[HSE06 ΔSCF on r²SCAN+rVV10 geometries] bare β-Ga2O3(010), surface Ga atom (bonded to 4 O, and to C of the adsorbate; 0.3 Å above the adsorbate-free surface's top heavy atom) beside reacted hexafluorobutadiene (split into F (on Ga) and C4F5 (on Ga and O)), coverage 0.73 per nm² (remark: its lab check passed, but had no case like this; the surface is metastable, as it has a lower form; its calibration, in a metal, may not carry over; other products may be lower): Ga 2p3/2 core ionization energy (relative to the vacuum level of the surface with no adsorbate, calibrated using one experimental peak) = 1123.63 eV
[PBEsol ΔSCF on r²SCAN+rVV10 geometries] bare GaAs(110), surface Ga atom (bonded to 3 As, and to Cl of the adsorbate; 0.6 Å below the adsorbate-free surface's top heavy atom) beside intact adsorbed Cl2, coverage 0.74 per nm² (remark: its lab check passed, but had no case like this; its calibration, in a metal, may not carry over; at best metastable, as a reacted form is lower): Ga 2p3/2 core ionization energy (relative to the vacuum level of the surface with no adsorbate, calibrated using one experimental peak) = 1121.90 eV
[r²SCAN ΔSCF on r²SCAN+rVV10 geometries] OH-terminated amorphous InGaZnO4 (6.9 OH nm⁻²), surface Ga atom (bonded to 3 O, and to N of the adsorbate; 1.1 Å below the adsorbate-free surface's top heavy atom) beside reacted SiH2(NEt2)2 (turned into C8H23N2Si (with H from the slab, on Ga and O)), at a coverage of 0.43/nm² (remark: its lab check passed, but had no case like this; one small patch, and a learned potential made the glass; the surface is metastable, as it has a lower form; its calibration, in a metal, may not carry over; other products may be lower): Ga 2p3/2 core ionization energy (relative to the vacuum level of the surface with no adsorbate, calibrated using one experimental peak) = 1122.18 eV
[HSE06 ΔSCF on r²SCAN+rVV10 geometries] GaN(10-10) fully covered with Ga-NH2 and N-H groups (one NH2 per top Ga, one H per top N), surface Ga atom (bonded to 3 N, and to C of the adsorbate; 1.7 Å below the adsorbate-free surface's top heavy atom) beside reacted CO (turned into CH2NO (with NH2 from the slab, on Ga)), at a coverage of 1.01/nm² (remark: its lab check passed, but had no case like this; its calibration, in a metal, may not carry over; other products may be lower): Ga 2p3/2 core ionization energy (relative to the vacuum level of the surface with no adsorbate, calibrated using one experimental peak) = 1121.21 eV
[r²SCAN ΔSCF on r²SCAN+rVV10 geometries] hydroxylated α-Al2O3(0001) slab carrying 15.3 bridging OH groups per square nanometer of surface, Ga atom (in Cl3Ga; bonded to 3 Cl, and to O of the surface; one of 2 alike) of reacted Ga2Cl6 (split into 2 × Cl3Ga (on O)), at a coverage of 0.73/nm² (remark: its lab check passed, but had no case like this; its calibration, in a metal, may not carry over; other products may be lower): Ga 2p3/2 core ionization energy (relative to the vacuum level of the surface with no adsorbate, calibrated using one experimental peak) = 1122.81 eV
[r²SCAN ΔSCF on r²SCAN+rVV10 geometries] Si(100)-2×1 surface saturated with H–Si–Si–NH2 dimers, all oriented the same way within a row, Ga atom (bonded to 3 C, and to N of the surface) of intact adsorbed GaMe3, at a coverage of 0.85/nm² (remark: its lab check passed, but had no case like this; its calibration, in a metal, may not carry over): Ga 2p3/2 core ionization energy (relative to the vacuum level of the surface with no adsorbate, calibrated using one experimental peak) = 1120.22 eV
[r²SCAN ΔSCF on r²SCAN+rVV10 geometries] bare monoclinic HfO2(001), Ga atom (bonded to 3 C, and to O of the surface) of intact adsorbed GaMe3, coverage 0.95 per nm² (remark: its lab check passed, but had no case like this; the surface is metastable, as it has a lower form; its calibration, in a metal, may not carry over): Ga 2p3/2 core ionization energy (relative to the vacuum level of the surface with no adsorbate, calibrated using one experimental peak) = 1122.12 eV
[PBEsol ΔSCF on r²SCAN+rVV10 geometries] bare In0.5Ga0.5As(110) surface, surface Ga atom (bonded to 2 As, and to 2 F of the adsorbate; 0.2 Å below the adsorbate-free surface's top heavy atom) beside reacted ClF3 (split into Cl (on As and In), F (on Ga), F (on In) and F (on Ga and In)), at a coverage of 0.69/nm² (remark: its lab check passed, but had no case like this; the alloy is an ordered stand-in; its calibration, in a metal, may not carry over; other products may be lower): Ga 2p3/2 core ionization energy (relative to the vacuum level of the surface with no adsorbate, calibrated using one experimental peak) = 1121.62 eV
[PBEsol ΔSCF on r²SCAN+rVV10 geometries] OH-terminated bixbyite In2O3(111) with a bridging OH density of 3.4 nm⁻², Ga atom (in C2H6Ga; bonded to 2 C, and to 2 O of the surface) of the adsorbed product of the step O-H* + GaMe3 → O-GaMe2* + CH4, at a coverage of 0.56/nm² (remark: its lab check passed, but had no case like this; its calibration, in a metal, may not carry over; the product may have lower forms): Ga 2p3/2 core ionization energy (relative to the vacuum level of the surface with no adsorbate, calibrated using one experimental peak) = 1120.96 eV
[RPBE ΔSCF on r²SCAN+rVV10 geometries] clean Ta(110), Ga atom (in CH3Ga; bonded to C, and to 3 Ta of the surface) of reacted GaMe3 (split into CH3Ga (on Ta) and 2 × CH3 (on Ta)), at a coverage of 0.81/nm² (remark: its lab check passed, but had no case like this; its calibration, in a metal, may not carry over; other products may be lower): Ga 2p3/2 core-level binding energy (CLBE, Fermi-level reference, aligned to one measured peak) = 1116.01 eV